DFT results

LAK predicts that trigonal Nb₆CN₂ (P3̄1m, No. 162) (P-31m order with 33% unlike pairs) has a theoretical band gap of 0.00 eV.
r²SCAN gives cubic ordered Mg₀.₅Zn₀.₅Sc₂O₄ (F4̄3m, No. 216) a hole effective mass (harmonic mean over directions) of 1.133 m0.
PBE+D3(BJ) predicts that rhombohedral AuAgO₈Br₂ (R3m, No. 160) (at 1.5 GPa) has a volume of 22.2 Å³/atom.
GGA-PBE gives CrHfF6 (Fm-3m) (remark: doubtful) a theoretical band gap of 0.00 eV.